DFT results

## clean β-Si3N4(0001) slab, B atom (in B2H5; bonded to 3 H and B, and to N of the surface; B-B 1.85 Å, B-surface N 1.54 Å) of reacted B2H6 (split into B2H5 (on N and Si) and H (on Si)), adsorbed at a surface density of 0.67 × 10¹⁴ per cm²
HSE06 ΔSCF on r2SCAN+rVV10 geometries results
remark: its lab check passed, but had no case like this; the surface is metastable, as it has a lower form; other products may be lower
B 1s core ionization energy (relative to the vacuum level of the surface with no adsorbate, calibrated using one experimental peak): 196.50 eV